First-principles data

Compound; System; Functional; Remark; ¹⁷O C_Q [MHz]
amorphous InGaZnO₄ with a low mass density of 4.75 g cm⁻³; O atom (bonded to 2 In and 1 Zn at 1.90 to 2.10 Å), defect-free, quenched sample 6; HSE06 on r²SCAN geometries; "such values missed their lab check; a learned potential made the glass"; 5.15